1. Nb2WCN2 in Amm2: r²SCAN DOS near EF (about ±0.4 eV) 0.147 states/eV per atom
2. SiAl2 in I4/mmm: GGA-PBE DOS near EF (about ±0.4 eV) 0.386 states/eV per atom
3. InGaAsSb in P3m1, Si_As, substitution level 1/9: LDA DOS near EF (about ±0.4 eV) 0.129 states/eV per atom
4. Ti8N5 in P-4m2, C_i×, 26-atom supercell: GGA-PBEsol DOS near EF (about ±0.4 eV) 0.537 states/eV per atom